## InMe3 adsorbed on amorphous SiO2 with 2.1 OSiMe3 and 2.1 OH per nm², not dissociated, surface concentration 0.69E14 cm-2
r²SCAN+rVV10 results
remark: distant slab atoms move, so it may depend on the cell's size; one small patch, and a learned potential made the glass; the surface is metastable, as it has a lower form
shortest bond from adsorbate In to surface O: 2.44 Å
largest change in In-C bond length on adsorption: 0.015 Å